- half-Heusler LiMgP (F-43m), -0.5% uniaxial strain along [110]: PBEsol min. optical phonon freq. at Γ (imag. as negative) 306.7 1/cm, average ε∞ 7.013, directionally averaged long-wavelength refractive index 2.648
- Mn2Ir3Pt3B2 (P4mm): PBEsol net spin moment 0.98 μB per atom